Calculated properties

Calculations on a sheet of BiSbTe3 (space group P21/m) (2 layers) with HSE06@PBE yield an electron affinity χ of 4.20 eV. With PBE, we obtain for a nanosheet of VPt2Se6 (space group C2/m) (2 layers) an electron affinity χ of 4.78 eV. With PBE, we obtain for AlNbO4(010) surface (space group Cmmm) (6.6 Å film) an electron affinity χ of 4.18 eV. With HSE06@PBE, we obtain for a nanosheet of Sb2Te3 (space group Pnma) (2 layers) an electron affinity χ of 3.90 eV. With PBE0@PBE, we obtain for a film, in (10-10) orientation, of ZnSe (about 10 Å thick, with Te for the outermost Se) an electron affinity χ of 3.21 eV. Calculations on In2GaAl2P5(11-20) surface (space group R3m) (8.0 Å film) with PBEsol yield an electron affinity χ of 4.21 eV. With BLYP, we obtain for M'-YTaO4(010) surface (5.4 Å film) an electron affinity χ of 2.60 eV. With PBE+D3, we obtain for a nanosheet of InGaS2 (space group P-3m1) (1 layer) (remark: doubtful) an electron affinity χ of 4.67 eV. Calculations on Sc2InN3(001) surface (space group Immm) (14.5 Å film) with LDA yield an electron affinity χ of 3.40 eV. Calculations on the (100) surface of ScIn3Te4 (space group I-42m) (8.3 Å film) with LDA yield an electron affinity χ of 4.67 eV. Calculations on P_S in a sheet of WS2 (1 in 24) with HSEsol (remark: doubtful: the step to a band edge, which was taken from another method's bands, may not hold here) yield an electron affinity χ of 5.86 eV. With PBEsol, we obtain for the (001) surface of anhydrite (CaSO4) (space group Cmcm) (10.5 Å film) an electron affinity χ of 1.61 eV.